Within r2SCAN, Zr3IrPtAuZn3 (P-6) is found to have a calculated band gap of 0.00 eV. Mg2PuIrO8 (Cmmm) was studied in HSE06, where its calculated band gap equals 0.87 eV. Within HSE06, CaAgSbTe3 (P21/m) is found to have a calculated band gap of 1.22 eV. Cr2S2BrCl (Pmm2) was studied in HSE06, where its calculated band gap equals 1.81 eV.